Calculated properties

DFT-HSE06 predicts that an O vacancy with added 2 H near the interface of Hf0.5Zr0.5O2/SiO2 on Si(001) (0.1 Å into the amorphous Hf0.5Zr0.5O2 from interface 2, the first interface of SiO2 with Hf0.5Zr0.5O2) (remark: one site in one model; the defect moves or rebonds away from this site; includes a wider rearrangement of the stack; a lower state of another sort isn't counted; a lower structure may be missing; not checked against measurements) has a binding energy (positive if bound) relative to 2 separate atoms of interstitial H 4.8 Å into the amorphous Hf0.5Zr0.5O2 (Fermi level at the VBM of Si) of 0.40 eV and a binding energy (positive if bound) relative to 2 separate atoms of interstitial H 4.8 Å into the amorphous Hf0.5Zr0.5O2 (Fermi level at mid-gap of Si) of 1.06 eV.